DFT results

compound & symmetry & case & functional & work function φ [eV] \\
\hline
IrAlO$_{4}$(010) slab & No. 65 & outermost layer O, subsurface AlIrO$_{2}$ & r²SCAN & 6.56 \\
MgCrPd6 & P4/mmm & (100) surface, ending in 4 Pd over MgCrPd2 & r²SCAN & 4.89 \\